First-principles data

crystal & space group & system & method & remark & theoretical band gap E_g [eV] \\
\hline
alpha-UNa2O4 & - & sheared by +3% between the [010] and [100] axes & DFT-HSE06 & - & 3.85 \\
tetragonal MnV4 & I4/m & - & DFT-r2SCAN & - & 0.00 \\
tetragonal Ca2RbCsAs2 & P4mm & - & WC & - & 1.20 \\
orthorhombic CuNi2 & Immm & - & PBEsol+DMFT & - & 0.00 \\
trigonal Cu5NiRh4 & P3m1 & biaxially strained by -0.5% in the (0001) plane & HISS & - & 0.00 \\
trigonal HgZn7Se7Te & P3m1 & uniaxial [0001] strain of -2% & DFT-PBEsol & - & 0.31 \\
monoclinic SnGe2SeTe2 & Cm & - & DFT (LDA) & - & 0.35 \\
orthorhombic Cu7Co5 & Cmmm & - & BEEF-vdW & - & 0.00 \\
trigonal Cd5MgS4Te2 & P3m1 & - & DFT-PBEsol & - & 0.00 \\
C2H6Cl5SeTa & Cmc21 & -1% biaxial strain in the (001) plane & r2SCANh & - & 3.22 \\
orthorhombic C4H10NO5Re & Pca21 & - & HSEsol+SOC & - & 5.29 \\
cubic PtIrMnMg & F-43m & - & DFT-HSE06 & not the ground state & 0.00 \\
rhombohedral BiCd2AcO6 & R3 & R3 site ordering, fraction of unlike pairs = 40% & DFT-HSE06 & - & 2.15 \\
Li3TeS3F & R3m & - & DFT-PBEsol & doubtful & 1.91 \\
rhombohedral Ga3N2P & R32 & with the lattice vectors of Ga3N2As & TASK & - & 2.88 \\
monoclinic Hg3CdGe2Si2P8 & C2 & - & HSEsol & - & 0.00 \\